Computed values

DFT-PBEsol run on BaAgAs (11-20) surface in P63/mmc, 11.4 Å thick layer finished: electron affinity (EA) = 3.48 eV
DFT (r2SCAN) run on Pb2SnSe3 (100) surface in I4/mmm, 8.6 Å thick layer finished: electron affinity (EA) = 3.63 eV
DFT (LDA) run on MnBiSbTe4 in R3m, sheet, 2-layer (remark: doubtful) finished: electron affinity (EA) = 4.19 eV
DFT-PBEsol run on ordered KCl0.5Br0.5 (11-20) surface in R-3m, 9.0 Å thick layer finished: electron affinity (EA) = 1.58 eV
DFT-PBE run on Cd2ZnS2Se (11-20) surface in P3m1, 8.3 Å thick layer finished: electron affinity (EA) = 4.22 eV
HSE06@PBE run on 1T-HfS2 in P-3m1, sheet, 1 layer finished: electron affinity (EA) = 4.76 eV
DFT (LDA) run on CdCl2 in P-4m2, sheet, thickness 1 layer finished: electron affinity (EA) = 4.70 eV
rev-vdW-DF2 run on AlBN2 (11-20) surface in R3m, 5.7 Å thick layer finished: electron affinity (EA) = 2.84 eV
DFT-PBEsol run on Ga3P2Sb in P3m1, (11-20) surface, 8.0 Å film finished: electron affinity (EA) = 4.12 eV
revPBE run on ordered Si0.75Ge0.25 (010) surface in Cc, 10.0 Å thick hydrogen-passivated film finished: electron affinity (EA) = 3.84 eV
MS2 run on ordered Zr0.5Hf0.5O2 (010) surface in P21/m, 3.4 Å thick layer finished: electron affinity (EA) = 2.77 eV
HSE06@PBE run on IrSbTe (100) surface in Pca21, 12.8 Å thick layer finished: electron affinity (EA) = 4.50 eV
DFT-PBEsol run on diamond cubic Si in Fd-3m, (110) surface, 7.7 Å film, hydrogen-capped finished: electron affinity (EA) = 3.63 eV
PBEsol+D3 run on ordered HgSe0.8Te0.2 (100) surface in I-4m2, 4.4 Å thick layer finished: electron affinity (EA) = 3.96 eV
hybrid DFT (HSE06) run on ordered Hf0.5Ti0.5O2 (100) surface in I-4m2, 9.7 Å thick layer finished: electron affinity (EA) = 3.60 eV
DFT (LDA) run on ordered Mg0.5Cd0.25Zn0.25O (11-20) surface in P3m1, 6.6 Å thick layer finished: electron affinity (EA) = 4.24 eV
PBEsol+D3 run on MgZnO2 in P3m1, (11-20) surface, 6.6 Å film finished: electron affinity (EA) = 3.30 eV
DFT-PBE run on RbAuS, (100) film, about 10 Å thick, with Tl for the outermost Au finished: electron affinity (EA) = 4.37 eV
DFT (LDA) run on ordered Hf0.5Ti0.5C (10-10) surface in R-3m, 3.6 Å thick layer finished: electron affinity (EA) = 3.54 eV
hybrid DFT (HSE06) run on ScSbSeSTe, sheet (remark: doubtful) finished: electron affinity (EA) = 4.54 eV
DFT-PBE run on AlIn5As6 (010) surface in Cm, 19.1 Å thick layer finished: electron affinity (EA) = 4.30 eV
PBE+D3 run on wurtzite CdTe (10-10) surface in P63mc, 12.1 Å thick layer finished: electron affinity (EA) = 4.07 eV; vs measured: CdTe (F-43m): electron affinity = 4.28 eV (p-type)
hybrid DFT (HSE06) run on beta-Si3N4 (0001) surface, 5.8 Å thick layer finished: electron affinity (EA) = 3.35 eV; vs measured: Si3N4 (amorphous): electron affinity = 2 eV
PBE+D3(BJ) run on rhombohedral MoS2, sheet, 3-layer (remark: doubtful) finished: electron affinity (EA) = 4.32 eV; vs measured: MoS2 (P63/mmc): electron affinity = 4 eV